Q: What does r²SCAN give for CuV8O20 [C2]?
A: The reaction energy for sulfidation by H₂S is -1.37 eV per H₂S.